crystal & space group & method & room-temperature resistivity [micro-ohm cm] \\
\hline
Zr6Co2N & P2_1/c & r2SCAN & 197.8 \\